Computed values

crystal & symmetry & system & functional & result \\
\hline
rhombohedral Cu4Ni2Sn3Sb3 & R32 & +3% isotropic strain within the (11-20) plane & LDA & DOS within ~0.4 eV of E_F 0.407 states/eV per atom; half-trace of the in-plane stress tensor (compression negative) 4.160 GPa \\
orthorhombic Ga5Al3As8 & Amm2 & - & PBEsol & maximum zone-centre phonon frequency ω_max of the modelled cell 366.7 cm^-1 \\